First-principles data

Within HISS, the Au interstitial (Au$_\text{i}$) in 4H-carborundum (M$_{tot}$ = 1 μ_B at q = 0, M$_{tot}$ = 0 μ_B at q = -1, metastable state at q = 0) (remark: one charge is never the lowest (negative U); this method missed its lab check) is found to have a transition level above valence band (0/-1) of 2.52 eV and a transition level below conduction band (0/-1) of 1.16 eV.
The Cl interstitial (Cl$_\text{i}$) in 1T-hafnium(IV) sulfide (space group P$\bar{3}$m1) was studied in HSE06 (remark: a lower state may be missing; the guest may have taken a host atom's site; this method missed its lab check), where its transition level above valence band (+1/-1) equals 1.35 eV and its transition level below conduction band (+1/-1) equals 0.49 eV.